DFT results

We ran HSE06 on a Ta atom occupying a Nb lattice site (Ta_Nb) (site 2 of 6) in C1 N6 Nb6 W1 (space group P3m1, No. 156) (5.56% Ta) and found that its mean density of states in a window of roughly ±0.4 eV centred on E_F is 0.089 states/eV per atom.